Simulation summary

crystal, symmetry, method, remark, "E_mix (ref. Mg5HgO6 and Zn5HgO6, both C2/m) [meV/atom]"
Mg4ZnHgO6, "C2/m, No. 12", PBEsol+D3(BJ), doubtful: the cell and its end members may not have kept one structure, -3.474